Calculated properties

With PBEsol, we obtain for a neutral vacant Ru site in cubic In1 Nb6 Ru1 [Pm3̄, No. 200] (relative to the pure elements, supercell of 32 atoms) a formation energy E_f of 4.4 eV.